{"formula": "N/Ti-terminated TiN(100) with adsorbed Ti(CH₃)Cl₃", "xc": "rev-vdW-DF2", "longest Ti–Cl bond in the adsorbed species [Å]": 2.42}
{"formula": "Ti(CH3C(CH2)CH3)Cl3 adsorbed on Al-terminated γ-TiAl(110)", "xc": "rev-vdW-DF2", "remark": "some starts fell apart, so it may be short-lived", "longest Ti–Cl bond in the adsorbed species [Å]": 2.52}
{"formula": "Ti(CH₃)Cl₃ adsorbate on a Si/Ti-terminated (131) slab of C54-type TiSi₂ (bulk axes a < b < c)", "xc": "rev-vdW-DF2", "remark": "some starts fell apart, so it may be short-lived", "longest Ti–Cl bond in the adsorbed species [Å]": 2.63}